First-principles data

compound, case, method, remark, mean Lu Born charge Z* parallel to a [e], average Lu Born charge Z* parallel to b [e], ⟨Z*_cc⟩ of Lu [e], mean Ti Born charge Z* parallel to a [e], average Ti Born charge Z* parallel to b [e], ⟨Z*_cc⟩ of Ti [e]
anatase TiO2 with 2 Lu for Ti and 1 O vacancy in 16 formula units, "lowest arrangement found, stress-free, space group P1, the ideal anatase cell's axes a ≤ b", PBEsol on r2SCAN+rVV10 geometries, not checked against measurements, 4.24, 3.83, 4.28, 6.28, 5.93, 5.38